First-principles data

Task: estimate the PBE result for a sheet of Zr2SSe3.
Answer: hole conductivity effective mass (directional harmonic mean) 0.192 m0

Q: What does r2SCAN+D3(BJ) give for B2NP (P-6m2)?
A: The hole conductivity effective mass (directional harmonic mean) is 0.117 m0.

Task: estimate the PBEsol result for monoclinic PbGeSi2O8 (C2) (remark: doubtful).
Answer: hole conductivity effective mass (directional harmonic mean) 4.401 m0

Task: estimate the PBEsol+D3 result for trigonal AlBN2 (P-3m1) (at 6 GPa).
Answer: hole conductivity effective mass (directional harmonic mean) 2.217 m0

Q: What does r2SCAN+D3(BJ) give for monoclinic Mo4SSe7 (Pm) (+2% [100] uniaxial strain)?
A: The hole conductivity effective mass (directional harmonic mean) is 0.852 m0, the strain energy is 4.298 meV atom⁻¹ and the σ (uniaxial, tension positive) is 3.374 GPa.

Task: estimate the r2SCAN result for orthorhombic Hf3SnO8 (hafnium tin oxide) (Pmm2) (remark: doubtful).
Answer: hole conductivity effective mass (directional harmonic mean) 1.454 m0

Task: estimate the r2SCAN+D3(BJ) result for HfZr2S6 (P-3m1) (+2.25% shear strain between [1-100] and [11-20]).
Answer: hole conductivity effective mass (directional harmonic mean) 0.781 m0, strain energy 2.114 meV atom⁻¹ and σ_shear 1.338 GPa

Q: What does PBE give for trigonal ScGa2AlN4 (scandium gallium aluminum nitride) (P3m1)?
A: The hole conductivity effective mass (directional harmonic mean) is 0.574 m0.